Li2BiNi3O8 (P4332) was studied in r2SCAN+U, where its theoretical density equals 5.95 g/cm^3 and its energy above the lowest-energy combination of other phases equals 31 meV per atom.
HgPd2Te3 (P-3m1) was studied in DFT (PBEsol), where its theoretical density equals 9.24 g/cm^3, its energy above the lowest-energy combination of other phases equals -5 meV per atom and its total DOS at the Fermi energy equals 0.25 per eV per atom.
pyrochlore La2Hf2O7 (Fd-3m) was studied in DFT (r2SCAN), where its theoretical density equals 7.95 g/cm^3, its energy above the lowest-energy combination of other phases equals -69 meV per atom and its crystal binding energy relative to isolated atoms equals 7.54 eV atom⁻¹. In experiments on La2Hf2O7 (Fd-3m), the density is 7.84 g/cm³ (pyrochlore).
Within DFT (r2SCAN), the Pt-Cu compound Pt₂Cu (Pnma, #62) is found to have a theoretical density of 17.67 g/cm^3, an energy above the lowest-energy combination of other phases of 27 meV per atom, a crystal binding energy relative to isolated atoms of 5.21 eV atom⁻¹ and a total DOS at the Fermi energy of 0.75 per eV per atom.
KInSe₂ (potassium indium selenide) (I4̄2d, #122) was studied in DFT (r2SCAN), where its theoretical density equals 3.95 g/cm^3, its energy above the lowest-energy combination of other phases equals 36 meV per atom and its crystal binding energy relative to isolated atoms equals 3.16 eV atom⁻¹.
Within DFT (r2SCAN), Li₂SrZn₂Ge₂ (lithium strontium zinc germanide) (R3̄m, #166) is found to have a theoretical density of 4.62 g/cm^3, an energy above the lowest-energy combination of other phases of -15 meV per atom, a crystal binding energy relative to isolated atoms of 2.74 eV atom⁻¹ and a total DOS at the Fermi energy of 0.20 per eV per atom.
Li₂CN₂ (lithium cyanamide) (I4/mmm, #139) was studied in DFT (r2SCAN), where its theoretical density equals 1.53 g/cm^3, its energy above the lowest-energy combination of other phases equals -367 meV per atom and its crystal binding energy relative to isolated atoms equals 4.83 eV atom⁻¹. Experimentally, Li2CN2 (I4/mmm) has a density of 1.51 g/cm³ (tetragonal).
Within DFT (r2SCAN), the Li-Pd-Ga compound Li₃Pd₂Ga₃ (R3m, #160) is found to have a theoretical density of 6.55 g/cm^3, an energy above the lowest-energy combination of other phases of 7 meV per atom, a crystal binding energy relative to isolated atoms of 3.25 eV atom⁻¹ and a total DOS at the Fermi energy of 0.30 per eV per atom.
Within r2SCAN+rVV10, CuInSeS (I2₁2₁2₁, #24) is found to have a theoretical density of 5.34 g/cm^3, an energy above the lowest-energy combination of other phases of 4 meV per atom and a crystal binding energy relative to isolated atoms of 3.72 eV atom⁻¹.
TiTaC₂ (titanium tantalum carbide) (I4₁/amd, #141) was studied in DFT (r2SCAN), where its theoretical density equals 9.86 g/cm^3, its energy above the lowest-energy combination of other phases equals -3 meV per atom, its crystal binding energy relative to isolated atoms equals 7.87 eV atom⁻¹ and its total DOS at the Fermi energy equals 0.27 per eV per atom.
Within r2SCAN+U, Li₄Cr₅Ti₃O₁₆ (lithium chromium titanium oxide) (P2, #3) is found to have a theoretical density of 4.01 g/cm^3 and an energy above the lowest-energy combination of other phases of 6 meV per atom.
Within DFT (r2SCAN), RbAlO₂ (rubidium aluminate) (Fd3̄m, #227) is found to have a theoretical density of 3.71 g/cm^3 and an energy above the lowest-energy combination of other phases of 20 meV per atom.
UHfNb₂C₄ (uranium hafnium niobium carbide) (R3m, #160) was studied in DFT (r2SCAN), where its theoretical density equals 10.85 g/cm^3, its energy above the lowest-energy combination of other phases equals 39 meV per atom, its crystal binding energy relative to isolated atoms equals 7.57 eV atom⁻¹ and its total DOS at the Fermi energy equals 0.57 per eV per atom.
Within DFT (r2SCAN), Zr₃GeO₈ (I4̄2m, #121) is found to have a theoretical density of 5.97 g/cm^3, an energy above the lowest-energy combination of other phases of 2 meV per atom and a crystal binding energy relative to isolated atoms of 6.91 eV atom⁻¹.
Within DFT (r2SCAN), cubic sodium tungstate is found to have a theoretical density of 5.20 g/cm^3, an energy above the lowest-energy combination of other phases of -78 meV per atom and a crystal binding energy relative to isolated atoms of 5.41 eV atom⁻¹.
Ag₃BiTe₃ (silver bismuth telluride) (R3̄, #148) was studied in DFT (r2SCAN), where its theoretical density equals 7.55 g/cm^3, its energy above the lowest-energy combination of other phases equals 29 meV per atom and its crystal binding energy relative to isolated atoms equals 2.66 eV atom⁻¹.
Mo₃B₄ (molybdenum boride) (Immm, #71) was studied in DFT (r2SCAN), where its theoretical density equals 8.17 g/cm^3, its energy above the lowest-energy combination of other phases equals 61 meV per atom, its crystal binding energy relative to isolated atoms equals 6.36 eV atom⁻¹ and its total DOS at the Fermi energy equals 0.43 per eV per atom.
Li₄CoTeO₆ (C2, #5) was studied in r2SCAN+U, where its theoretical density equals 4.61 g/cm^3 and its energy above the lowest-energy combination of other phases equals -23 meV per atom.
Within r2SCAN+U, K₂CoO₂ (potassium cobalt oxide) (P2₁/c, #14) is found to have a theoretical density of 2.95 g/cm^3 and an energy above the lowest-energy combination of other phases of 7 meV per atom.
In3GaP4 (P-43m) was studied in DFT (r2SCAN), where its theoretical density equals 4.60 g/cm^3, its energy above the lowest-energy combination of other phases equals 19 meV per atom and its crystal binding energy relative to isolated atoms equals 3.34 eV atom⁻¹.
MgPo (magnesium polonide) (F4̄3m, #216) was studied in r2SCAN+rVV10, where its theoretical density equals 5.35 g/cm^3, its energy above the lowest-energy combination of other phases equals -372 meV per atom and its crystal binding energy relative to isolated atoms equals 2.87 eV atom⁻¹. Experimentally, MgPo (NiAs type, P63/mmc) has a density of 6.7 g/cm³ (calculated from lattice parameters).
Within DFT (r2SCAN), HfZr2C2 (Fddd) is found to have a theoretical density of 8.27 g/cm^3, an energy above the lowest-energy combination of other phases of 3 meV per atom, a crystal binding energy relative to isolated atoms of 7.49 eV atom⁻¹ and a total DOS at the Fermi energy of 0.29 per eV per atom.
AgCdAlTe₃ (silver cadmium aluminum telluride) (Cm, #8) was studied in DFT (r2SCAN), where its theoretical density equals 5.41 g/cm^3, its energy above the lowest-energy combination of other phases equals 20 meV per atom and its crystal binding energy relative to isolated atoms equals 2.85 eV atom⁻¹.
Within DFT (r2SCAN), the Ta-W-Ru compound Ta₄W₃Ru (Pmmm, #47) is found to have a theoretical density of 17.30 g/cm^3, an energy above the lowest-energy combination of other phases of 4 meV per atom, a crystal binding energy relative to isolated atoms of 7.98 eV atom⁻¹ and a total DOS at the Fermi energy of 0.40 per eV per atom.